Calculated properties

We ran SevenNet-0 (machine-learned potential) on tetragonal Sc4GeS3 (space group No. 139) and found that its lowest ω_opt(Γ) (< 0 if imaginary) is 76.95 1/cm.
We ran PBEsol on tetragonal SrPdZnGe2 (space group No. 119) and found that its lowest ω_opt(Γ) (< 0 if imaginary) is 45.57 1/cm.
When tetragonal ordered In0.8Ga0.2As (space group No. 119) is calculated with MACE-MPA-0 (machine-learned potential), the lowest ω_opt(Γ) (< 0 if imaginary) is 44.83 1/cm.
We ran MACE-MPA-0 (machine-learned potential) on rhombohedral Ta6Ni7 (space group No. 166) and found that its lowest ω_opt(Γ) (< 0 if imaginary) is 50.88 1/cm.
We ran PBEsol on BeHgZn3Te5 (space group Imm2) and found that its lowest ω_opt(Γ) (< 0 if imaginary) is 24.86 1/cm.
We ran PET-OMat-S (machine-learned potential) on La2PdGa10 (space group I4/mmm) and found that its lowest ω_opt(Γ) (< 0 if imaginary) is 36.57 1/cm.
When orthorhombic Hf2TiNi2 (space group No. 71) is calculated with PET-OMat-S (machine-learned potential), the lowest ω_opt(Γ) (< 0 if imaginary) is 81.41 1/cm.
We ran PET-MAD-S 1.6 (machine-learned potential) on rhombohedral ZnGeN2 (space group No. 160) and found that its lowest ω_opt(Γ) (< 0 if imaginary) is 133.1 1/cm.
When tetragonal VHfTaO6 (space group No. 102) is calculated with CHGNet 0.3.0 (machine-learned potential), the lowest ω_opt(Γ) (< 0 if imaginary) is 49.59 1/cm.
When rhombohedral CsLiTlBi (space group No. 160) is calculated with PBEsol, the lowest ω_opt(Γ) (< 0 if imaginary) is 46.73 1/cm.
We ran PBEsol on trigonal Ti2Ni3Si4 (space group No. 164) and found that its lowest ω_opt(Γ) (< 0 if imaginary) is 88.85 1/cm.
When rhombohedral Co3Cu (space group No. 166) is calculated with MEAM (force field), the lowest ω_opt(Γ) (< 0 if imaginary) is 94.05 1/cm.
We ran MACE-MPA-0+D3(BJ) (machine-learned potential) on MgCd2HgTe4 (space group P3m1) and found that its lowest ω_opt(Γ) (< 0 if imaginary) is 19.61 1/cm.
When monoclinic Ti3TaNb (space group No. 12) is calculated with PBEsol, the lowest ω_opt(Γ) (< 0 if imaginary) is 69.51 1/cm.
When VSe5 (space group Cmcm) is calculated with rVV10, the lowest ω_opt(Γ) (< 0 if imaginary) is 25.08 1/cm.
When monoclinic ordered In0.5Ga0.25Al0.25Te (space group No. 5) is calculated with PBEsol, the lowest ω_opt(Γ) (< 0 if imaginary) is 24.17 1/cm.
We ran SevenNet-0 (machine-learned potential) on Cr2Fe (space group Fmmm) and found that its lowest ω_opt(Γ) (< 0 if imaginary) is 99.39 1/cm.
We ran SevenNet-0 (machine-learned potential) on tetragonal Ti5InBi2 (space group No. 140) and found that its lowest ω_opt(Γ) (< 0 if imaginary) is -31.05 1/cm.
We ran LDA on rhombohedral Bi2S2Se (space group No. 166) and found that its lowest ω_opt(Γ) (< 0 if imaginary) is 45.81 1/cm.
When monoclinic InSiTe3 (space group No. 12) is calculated with rVV10, the lowest ω_opt(Γ) (< 0 if imaginary) is 31.24 1/cm.
When tetragonal Zr2TiAu (space group No. 123) is calculated with PBEsol, the lowest ω_opt(Γ) (< 0 if imaginary) is 91.32 1/cm.
We ran PBEsol on monoclinic La3Ru2Cu4 (space group No. 12) and found that its lowest ω_opt(Γ) (< 0 if imaginary) is 38.38 1/cm.
We ran SevenNet-0 (machine-learned potential) on Mo4C3 (space group R3m) and found that its lowest ω_opt(Γ) (< 0 if imaginary) is 55.15 1/cm.
When monoclinic TiAlNb2C4 (space group No. 12) is calculated with PBEsol, the lowest ω_opt(Γ) (< 0 if imaginary) is 177.2 1/cm.
When tetragonal IrPtGe4 (space group No. 141) is calculated with PET-OMAD-S (machine-learned potential), the lowest ω_opt(Γ) (< 0 if imaginary) is 88.05 1/cm.
We ran MACE-MPA-0 (machine-learned potential) on Ru4FeAl5 (space group P4/mmm) and found that its lowest ω_opt(Γ) (< 0 if imaginary) is 77.73 1/cm.
We ran EAM (force field) on FePd2Cu (space group P4/mmm) (remark: doubtful: it relaxed to a cell whose proportions differ from the given one's by over 8%) and found that its lowest ω_opt(Γ) (< 0 if imaginary) is 101.0 1/cm.
When monoclinic Sr2Pd2Zn3 (space group No. 12) is calculated with MACE-MPA-0 (machine-learned potential), the lowest ω_opt(Γ) (< 0 if imaginary) is 62.45 1/cm.
We ran PBEsol on LaAu2GaSi (space group P4/nmm) and found that its lowest ω_opt(Γ) (< 0 if imaginary) is 56.17 1/cm.
We ran MACE-MPA-0 (machine-learned potential) on orthorhombic Mn3Pt2Ni5 (space group No. 47) (remark: doubtful: it relaxed to a cell whose proportions differ from the given one's by over 8%) and found that its lowest ω_opt(Γ) (< 0 if imaginary) is 54.39 1/cm.
When tetragonal Nb3Al2 (space group No. 127) is calculated with PBEsol, the lowest ω_opt(Γ) (< 0 if imaginary) is 101.2 1/cm.
When tetragonal Ta5Fe (space group No. 123) is calculated with PBEsol, the lowest ω_opt(Γ) (< 0 if imaginary) is 63.76 1/cm.